{"formula": "CsBF4", "sg": "Pnma, No. 62", "case": "Rb-on-Cs substitution, 1-in-4 replacement", "xc": "DFT (LDA)", "remark": "doubtful: it includes the strain energy of another functional's geometry", "substitution energy [eV]": 0.10}